Calculated properties

α-magnesium antimonide (-1% strain applied along the [11-20] axis) was studied in PBEsol, where its energy relative to the unstrained cell equals 0.433 meV/atom and its uniaxial stress, positive in tension equals -0.534 GPa.

Within PBE+D3(BJ), Zn2SSe (space group P-4m2) (+4.5% biaxial strain in the (001) plane, other dimensions held) is found to have an energy relative to the unstrained cell of 35.11 meV/atom and a mean in-plane stress, positive in tension of 5.616 GPa.